First-principles data

| formula | symmetry | theory | remark | result |
|---|---|---|---|---|
| C20H16Br2CuN8S2 | P-1 | r²SCAN+rVV10 | - | effective mass of electrons 9.50 m_0 |
| Rb2MgSnCl6 | Fm-3m | r²SCAN+rVV10 shifted to the HSE06 gap | - | refractive index extrapolated to infinite wavelength 1.81; high-frequency relative permittivity 3.27; real refractive index (589 nm) 1.86; constringence 21; energy at which direct absorption first reaches 1 per micrometre 4.22 eV; calculated excess of the optical onset over the energy gap 0.36 eV |
| CsLiReBr6 | P-31c | r²SCAN+rVV10 shifted to the HSE06 gap | - | refractive index extrapolated to infinite wavelength 1.87; high-frequency relative permittivity 3.50; real refractive index (589 nm) 1.95; long-wavelength Δn 0.019; optical anisotropy Δn (589 nm) 0.040; constringence 13 |
| RbMnI2Cl | P4/mmm | r²SCAN+U+rVV10 | - | effective mass of electrons 0.31 m_0 |
| CsErP4O12 | P21/c | r2SCAN meta-GGA | - | O 2p orbital occupancy per atom 5.0; DOS-weighted average of E − E_VBM over occupied O 2p states -2.69 eV |
| Ba2In3Al4Sn | P-4m2 | r2SCAN meta-GGA | - | interband ε2 averaged over 800–2500 nm 25 |
| CsMgInAs2 | C2/m | r²SCAN+rVV10 | elastically unstable | C46 -0.2 GPa |
| RbLiTeO4 | I-4 | r2SCAN meta-GGA | - | hole effective mass in the ab plane 9.6 m_0; mh* (∥ c) 18 m_0 |
| C11H9N5O8 | Cc | r²SCAN+rVV10 | - | effective mass of electrons 16.00 m_0 |
| CsSn2Cl5 | I4/mcm | r²SCAN+rVV10 | - | effective mass of electrons 0.57 m_0 |
| K4Na2BiP | P-6m2 | r²SCAN+rVV10 | - | electron effective mass for density of states calculations 0.13 m_0; effective density of states in the conduction band at 300 K 1.2e+18 per cm³; energy of the next conduction band above the lowest one 1.96 eV; effective hole mass 1.9 m_0; DOS effective mass m*_DOS (holes) 3.8 m_0; effective valence band density of states (300 K) 1.9e+20 per cm³ |
| Na2MgMnO4 | P2/m | r²SCAN+U | - | average net Bader charge per Na atom 0.86 e; average net Bader charge per Mg atom 1.74 e; average net Bader charge per Mn atom 1.97 e; average net Bader charge per O atom -1.36 e |